Computed values

AsIn5N4 [Imm2] by PBE (remark: without LO-TO splitting) → ω_max(Γ) 515 cm⁻¹
CFeO2Sr [P4/mmm], (110)-layered antiferromagnetic order by PBE → mass density 5.246 g/cc, mean distance to the closest neighbouring atom 2.077 Å